Calculated properties

Task: estimate the r²SCAN+rVV10 result for initially bare Cu(111), after adsorbing 18.2 O per nm² (0.66 nm² cell) (remark: a rebuilt layer, which a real surface needn't reach; r2SCAN+rVV10's magnetism here may be an artefact).
Answer: pre-modification mean Bader charge of surface Cu that becomes bonded to 1 added O 0.02 e, q_Cu from Bader analysis, averaged over surface Cu with 1 bonded added O, after modification 0.23 e, average initial length of the Cu–Cu back bonds left unbroken by the modification, for surface Cu atoms that bond to 1 added O 2.515 Å and average length of the unbroken Cu–Cu back bonds after surface modification, for surface Cu atoms with 1 added O attached 2.541 Å